Calculated properties

scalar-relativistic Hartree-Fock predicts that an isolated pair of neutral Kr and Te atoms (lowest electronic state found, relative to the separate atoms) (remark: not checked against measurements) has an interaction energy (1.3 Å apart) of 78.58 eV, an interaction energy (1.4 Å apart) of 54.95 eV, an interaction energy (1.5 Å apart) of 38.40 eV, an interaction energy (1.6 Å apart) of 26.85 eV, an interaction energy (1.8 Å apart) of 13.31 eV and an interaction energy (2 Å apart) of 6.938 eV.